DFT results

crystal; space group; case; theory; result
AsCuOPd; P4/nmm; -; PBEsol+DMFT; "largest long-lived d-shell local moment in the paramagnetic state 0.385 μ_B; largest instantaneous d-shell moment m_inst 0.862 μ_B"
CrHf₂Rh; P4/mmm; -; PBEsol+DMFT; "largest long-lived d-shell local moment in the paramagnetic state 0.972 μ_B; largest instantaneous d-shell moment m_inst 2.192 μ_B; ratio of the quasiparticle effective mass to the band mass 1.708"
Al₄PtRu₃; R3̄m; Ru_{Al}× defect (8-fold site), 32 atoms per supercell; PBEsol+DMFT; "largest long-lived d-shell local moment in the paramagnetic state 1.183 μ_B; largest instantaneous d-shell moment m_inst 1.877 μ_B"
As₂CaCoRu(100) surface; I4̄m2; 4.0 Å slab; PBEsol+DMFT; "largest long-lived d-shell local moment in the paramagnetic state 0.609 μ_B; largest instantaneous d-shell moment m_inst 1.498 μ_B; ratio of the quasiparticle effective mass to the band mass 1.731"
CrCsTe₂; R3̄m; V_{Te}× defect, 28 atoms per supercell; PBEsol+DMFT; "largest long-lived d-shell local moment in the paramagnetic state 3.993 μ_B; largest instantaneous d-shell moment m_inst 4.113 μ_B"
C₂N₅Nb₆Ta; P6̄m2; O_{N} defect (site 1 of 3), doped with 20% oxygen; PBEsol+DMFT; "largest long-lived d-shell local moment in the paramagnetic state 0.105 μ_B; largest instantaneous d-shell moment m_inst 1.624 μ_B"
C₄CrTa₄; I4/m; -; PBEsol+DMFT; "largest long-lived d-shell local moment in the paramagnetic state 0.634 μ_B; largest instantaneous d-shell moment m_inst 2.090 μ_B; ratio of the quasiparticle effective mass to the band mass 1.405"
NiBi2O6; P42/mnm; Cl substituting for O (next to 1 Ni), 1 in 24; PBEsol+DMFT; "largest long-lived d-shell local moment in the paramagnetic state 1.809 μ_B; largest instantaneous d-shell moment m_inst 1.874 μ_B"